Computed values

Ca₃Y₂ScTe₆ (C2/m, No. 12) by r2SCAN+rVV10 => Re(ε) at 633 nm 2.7, imaginary part of the dielectric function at 633 nm 1.9
Zr₆CN₃ (R3, No. 146) by DFT (r2SCAN) => Re(ε) at 633 nm 2.0, imaginary part of the dielectric function at 633 nm 12
ZrRh₃Al₂ (P4/mmm, No. 123) by DFT (r2SCAN) => Re(ε) at 633 nm -0.43, imaginary part of the dielectric function at 633 nm 22
MnFe₅ (Cmmm, No. 65) by DFT (r2SCAN) => Re(ε) at 633 nm 0.02, imaginary part of the dielectric function at 633 nm 15
Ag₃Te₂ (Ibam, No. 72) by DFT (r2SCAN) => Re(ε) at 633 nm 6.4, imaginary part of the dielectric function at 633 nm 2.5
Sc2Mg3Zr (P4/mmm) by DFT (r2SCAN) => Re(ε) at 633 nm -2.2, imaginary part of the dielectric function at 633 nm 24
SrPt₃Al₅ (Cmcm, No. 63) by DFT (r2SCAN) => Re(ε) at 633 nm -11, imaginary part of the dielectric function at 633 nm 12
K₂Sc₂Bi₂Se (I4/mmm, No. 139) by r2SCAN+rVV10 => Re(ε) at 633 nm 9.4, imaginary part of the dielectric function at 633 nm 9.3
Ba₃RhC₄ (C2/m, No. 12) by DFT (r2SCAN) => Re(ε) at 633 nm 7.8, imaginary part of the dielectric function at 633 nm 9.5
YPt₂O₄ (I4₁/a, No. 88) by DFT (r2SCAN) => Re(ε) at 633 nm 2.2, imaginary part of the dielectric function at 633 nm 1.8
Zr₃PdAl₃Ge₂ (P6̄2m, No. 189) by DFT (r2SCAN) => Re(ε) at 633 nm 4.6, imaginary part of the dielectric function at 633 nm 26
PdCu5Al6 (Cmmm) by DFT (r2SCAN) => Re(ε) at 633 nm -11, imaginary part of the dielectric function at 633 nm 33